{"formula": "Cs2TlVSe4", "sg": "I-42m, tetragonal", "case": "(100) facet, 8.4 Å thick layer", "xc": "vdW-DF2", "E_vac − E_CBM [eV]": 3.87}
{"formula": "SrMnF5", "sg": "C2/c, monoclinic", "case": "Br atom occupying a F lattice site (site 1 of 3), 1 in every 20 substituted", "xc": "r²SCAN+rVV10", "remark": "not the ground state", "net μ_spin per cell [μ_B]": 16, "highest spin magnetic moment among all atomic sites [μ_B]": 3.406}